First-principles data

electron-impact ion-pair formation from gas-phase POBr3 giving PBr3⁺ and O⁻ by r2SCAN-D4//ωB97X-D3(BJ) (remark: not checked against measurements) -> thermodynamic threshold energy at 0 K 12.82 eV